Calculated properties

Task: estimate the hybrid DFT (HSE06) result for a (11-20)-oriented surface of CdIn4Sb4S (space group #160) (slab thickness = 6.8 Å).
Answer: ionization energy 5.1 eV

Task: estimate the SevenNet-l3i5 (machine-learned potential) result for a neutral vacant tin site in La3IrNi2Sn3 (space group #157) (27-atom host supercell, chemical potentials taken from the elemental phases).
Answer: defect formation energy 1.9 eV

Task: estimate the AM05 result for a (0 0 1)-oriented surface of rubidium perrhenate (RbReO4) (space group #88) (slab thickness = 9.7 Å).
Answer: surface energy 0.1 J/m2

Task: estimate the DFT (r2SCAN) result for In3Ga2AlN3As3 (space group #8).
Answer: density 5.751 g/cm³, mean distance to the nearest neighbour 2.139 Å, lattice constant a 6.452 Å, lattice constant b 11.20 Å, lattice constant c 6.215 Å and β of the conventional cell 90.21 °

Task: estimate the AM05 result for zirconium on the titanium site in gamma-CuTi-type TiAg (sublattice concentration 1/16).
Answer: density of states within about 0.4 eV of the Fermi level 0.590 states/eV per atom

Task: estimate the rVV10 result for a sheet of Ni3GaTe2 (space group P63/mmc) (1 layer).
Answer: energy of formation -0.2 eV/atom

Q: What does DFT (PBEsol) give for HfZrAu2 (space group #99)?
A: The density of states within about 0.4 eV of the Fermi level is 0.515 states/eV per atom, the shear modulus (Hill average) is 67.52 GPa, the Young's modulus (Hill average) is 176.2 GPa, the elastic constant C11 is 203.5 GPa, the elastic constant C12 is 125.3 GPa and the elastic constant C13 is 119.3 GPa.

Task: estimate the DFT (r2SCAN) result for a (1 0 0)-oriented surface of TiMo2Ga2 (space group #127) (slab thickness = 16.7 Å).
Answer: calculated band gap 0.0 eV

Q: What does DFT (r2SCAN) give for the (001) surface of Cr2AgS4 (space group C2/m) (10.5 Å film)?
A: The density of states within about 0.2 eV of the Fermi level is 0.256 states/eV per atom, the spin polarisation near the Fermi level is 51.47 % and the largest spin moment on one atom is 2.915 μB.

Task: estimate the vdW-DF-cx result for a (0 1 0)-oriented surface of Hf3Pt2PdZnIn2 (space group #38) (slab thickness = 19.3 Å).
Answer: calculated band gap 0.0 eV

Q: What does DFT (r2SCAN) give for a neutral vacant iron site (site 1 of 2) in Fe3Al5 (space group #123) (32-atom simulation cell) (remark: doubtful)?
A: The density of states within about 0.4 eV of the Fermi level is 0.675 states/eV per atom, the spin polarisation near the Fermi level is -4.68 %, the net spin moment of the cell is 0.860 μB and the largest spin moment on one atom is 0.948 μB.

Task: estimate the hybrid DFT (HSE06) result for Mg2SiO4 (space group Cmc21).
Answer: calculated widest gap near the Fermi level 6.793 eV and calculated gap between filled and empty levels 6.793 eV
Experimentally, Mg2SiO4 (forsterite, Pnma) has a band gap of 7.8 eV.

Task: estimate the hybrid DFT (HSE06) result for a (1 0 0)-oriented surface of KRh2As2 (space group #139) (slab thickness = 7.9 Å).
Answer: density of states within about 0.2 eV of the Fermi level 0.521 states/eV per atom

Q: What does PET-OMAD-S (machine-learned potential) give for a neutral indium-on-rhodium antisite in RhCu2In (space group #119) (32-atom host supercell, chemical potentials taken from the elemental phases)?
A: The defect formation energy is 1.3 eV.

Task: estimate the rev-vdW-DF2 result for the (110) surface of RuCuAl2 (space group Fm-3m) (6.3 Å film).
Answer: work function 4.9 eV

Q: What does optB88-vdW give for Ba2IrGaN (space group P4/mmm)?
A: The density of states within about 0.4 eV of the Fermi level is 0.608 states/eV per atom.

Q: What does PET-OMat-S (machine-learned potential) give for CrMn2Ni (space group #225)?
A: The volume is 12 Å³/atom.

Q: What does MGGAC give for Cs2CoSiO4 (space group #36)?
A: The largest spin moment on one atom is 2.674 μB.

Q: What does r2SCAN+D3(BJ) give for the (110) surface of Ir2O2F3 (space group C2/c) (8.7 Å film)?
A: The density of states within about 0.2 eV of the Fermi level is 0.573 states/eV per atom.

Task: estimate the HSEsol result for a slab model of the (100) surface of Pd8Au3 (approximately 8 Å thick, {510} in cubic notation, with silver replacing the outermost palladium).
Answer: calculated band gap 0.0 eV

Q: What does hybrid DFT (HSE06) give for a (10-10)-oriented surface of Zr2TiAl3 (space group #194) (slab thickness = 9.3 Å)?
A: The work function is 3.9 eV.

Task: estimate the DFT (r2SCAN) result for Nb5GaSn2 (space group C2/c).
Answer: density of states within about 0.4 eV of the Fermi level 0.585 states/eV per atom

Task: estimate the r2SCAN+D3(BJ)-ATM result for a neutral vacant iridium site in K2IrO4 (space group #12) (28-atom host supercell, chemical potentials taken from the elemental phases) (remark: doubtful: it includes the strain energy of another functional's geometry).
Answer: defect formation energy 7.6 eV

Q: What does DFT (r2SCAN) give for a (11-20)-oriented surface of ScZnIn (space group #186) (slab thickness = 4.5 Å)?
A: The surface energy is 1.2 J/m2.

Task: estimate the HISS result for the (010) surface of IrPTe (space group Pca21) (12.1 Å film).
Answer: ionization energy 5.6 eV

Q: What does HSE06+D3(BJ) give for TiSn3S7Te (space group #156)?
A: The density of states within about 0.4 eV of the Fermi level is 0.199 states/eV per atom.

Q: What does SevenNet-l3i5 (machine-learned potential) give for a neutral boron interstitial defect in YPd2Sb (space group #194) (32-atom host supercell, chemical potentials taken from the elemental phases)?
A: The defect formation energy is 1.1 eV.

Q: What does DFT (PBEsol) give for a (11-20)-oriented surface of AuCu (space group #166) (slab thickness = 12.7 Å)?
A: The calculated band gap is 0.0 eV.

Q: What does TPSS give for Hf4Fe4Ir2Rh2Al3In (space group #42) (remark: doubtful: it includes the strain energy of another functional's geometry)?
A: The energy of formation is -0.7 eV/atom.

Q: What does hybrid DFT (HSE06) give for a (1 0 0)-oriented surface of lead tetroxide (Pb3O4) (space group #55) (slab thickness = 10.2 Å)?
A: The calculated band gap is 2.4 eV.
Measurements on bulk Pb3O4 (red lead, P42/mbc) find a band gap of 2.14 eV.

Task: estimate the r2SCAN+rVV10 result for a (1 1 0)-oriented surface of PdNi2Al3 (space group #123) (slab thickness = 8.2 Å) (remark: doubtful).
Answer: density of states within about 0.2 eV of the Fermi level 0.430 states/eV per atom

Task: estimate the rVV10 result for Ta3Te2 (space group #139).
Answer: lowest optical phonon at the zone centre (negative if imaginary) 50.39 cm⁻¹